First-principles data

With r2SCAN meta-GGA, we obtain for diffusion of interstitial O in molybdenum nitride MoN [Pnma, orthorhombic] (kick-out ground state O_N, highest-energy saddle point along [010], nearest neighbours of O: 2 Mo, 2 N) a minimum O-Mo distance of 1.80 Å, a minimum O-N distance of 2.25 Å, a distance from O to the nearest ideal Mo lattice site of 1.32 Å and an oxygen hopping distance of 1.74 Å.